KAg2HfCl8 [P-1] by r2SCAN+rVV10 → mean Bader basin volume (K) 22.0 Å³, mean Bader basin volume (Ag) 20.9 Å³, mean Bader basin volume (Hf) 11.4 Å³, mean Bader basin volume (Cl) 29.0 Å³
C24H30Cl2N2O6 [P-1] by r2SCAN+rVV10 shifted to the HSE06 gap → refractive index at long wavelengths 1.70, electronic permittivity 2.89, refractive index at 589 nm 1.74, birefringence at long wavelengths 0.308, birefringence at 589 nm 0.349, Abbe number 26
Ni4CuN [No. 15] by DFT (r2SCAN) → interband ε2 (3 eV) 11, interband ε2 (5 eV) 6.2
Fe2Ni7 [No. 189] by DFT (r2SCAN) → elastic constant (C11) 354 GPa, elastic constant (C12) 161 GPa, elastic constant (C13) 114 GPa, elastic constant (C33) 386 GPa, elastic constant (C44) 50.0 GPa